First-principles data

Q: What does TPSS give for Sn2LaTaO6 (space group C2/m)?
A: The theoretical VBM–CBM gap is 1.58 eV.

Q: What does LDA give for W2SnMoSe4Te4 (space group Cm)?
A: The N(E) within ~0.4 eV of E_F is 0.240 states/eV per atom.

Q: What does r²SCAN give for Ba3ScFeO6 (space group R-3c)?
A: The largest on-site spin moment is 4.060 Bohr magnetons.

Task: estimate the PBE result for AuGaSe2 (space group P3m1) (remark: doubtful: it includes the strain energy of another functional's geometry).
Answer: E_form -0.22 eV per atom

Task: estimate the PBEsol result for MgSn2ZnO4 (space group Pmmm) (remark: doubtful: it includes the strain energy of another functional's geometry).
Answer: E_form -1.21 eV per atom

Q: What does r²SCAN give for Sn2Ge3SSe4 (space group Cm) (+0.5% (001) biaxial strain) (remark: doubtful: the differences between the cells may be largely numerical noise or rounding)?
A: The shortest Ge–X distance (X in the first shell) is 2.426 Å.

Q: What does PBEsol give for Mg4MoN4 (space group P-43m)?
A: The N(E) within ~0.2 eV of E_F is 0.568 states/eV per atom and the degree of spin polarisation around E_F is 49.40 %.

Task: estimate the rev-vdW-DF2 result for SnGeSTe (space group R3m).
Answer: volume 26.3 A^3/atom

Task: estimate the HSEsol result for PbSiP2 (space group P3m1) (+1.6% biaxial strain in the (0001) plane, other dimensions held).
Answer: theoretical VBM–CBM gap 0.85 eV

Q: What does r²SCAN+D4 give for ice VIII (water)?
A: The theoretical VBM–CBM gap is 6.01 eV.
Measurements on H2O (ice, P63/mmc) find an optical gap of 7.4 eV (ultraviolet absorption edge).

Task: estimate the PET-MAD-S 1.6 (machine-learned potential) result for half-Heusler YPdBi (space group F-43m) (+3% uniaxial strain along [110], other dimensions held).
Answer: lowest optical-branch frequency at the BZ center (negative for an imaginary mode) 113.3 cm-1

Q: What does PBE give for LaBiLu2O6 (space group Pm)?
A: The m_h* (harmonic average over directions) is 1.783 m_0.

Q: What does HSE06@PBE give for LiAgGeO3 (space group Pmm2)?
A: The theoretical E_g (direct) is 2.541 eV.

Q: What does PBE give for PbGa (space group I-4m2)?
A: The volume is 26.4 A^3/atom.

Task: estimate the PBEsol result for ordered Hf0.25Zr0.75S2 (space group I-42m).
Answer: electron effective mass 0.22 m_0

Task: estimate the PBE result for Li4Tl2CSe (space group R-3m).
Answer: volume 19.2 A^3/atom

Task: estimate the PBEsol result for ordered Si0.5Ge0.5 (space group P3m1).
Answer: a 3.932 Å, unit cell dimension c 9.610 Å, volumetric mass density 3.898 g/cm3, ⟨d_NN⟩ 2.386 Å, shortest Si–X distance (X in the first shell) 2.346 Å and longest Si bond length in the first coordination shell 2.408 Å

Q: What does PBE give for ordered Au2Ge1.5Si1.5 (space group P-6m2) (using the Pt4Ge3Si3 cell parameters)?
A: The ⟨d_NN⟩ is 2.535 Å and the average Au-site bond length (8 nearest neighbors) is 2.603 Å.

Q: What does BLYP give for L12 TaCo3 (space group Pm-3m)?
A: The N(E) within ~0.2 eV of E_F is 1.027 states/eV per atom and the mean carrier speed at the Fermi energy is 2.470 10⁵ m/s.

Task: estimate the r²SCAN result for Li4V3Zn3O12 (space group F222).
Answer: magnetic moment 0.04 μ_B/atom

Q: What does PBEsol give for a sheet of In2SeS (+4% uniaxial strain in its plane, at right angles to a shortest lattice vector)?
A: The energy relative to the unstrained structure is 8.433 meV/atom and the uniaxial stress as force per unit width (positive for tension) is 2.015 N/m.

Task: estimate the rev-vdW-DF2 result for Pb4Sb2S5Te2 (space group R-3m) (-2.4% axial strain in the [1-100] direction) (remark: doubtful: the gap is so narrow that the bands may be inverted).
Answer: electron effective mass 0.09 m_0

Q: What does LDA give for Hf2Nb2CN3 (space group Pm) (+0.75% (001) biaxial strain)?
A: The N(E) within ~0.2 eV of E_F is 0.281 states/eV per atom.

Q: What does PBEsol give for ordered InP0.75Sb0.25 (space group Cm) (remark: without LO-TO splitting)?
A: The highest Γ-point phonon frequency is 319 cm-1.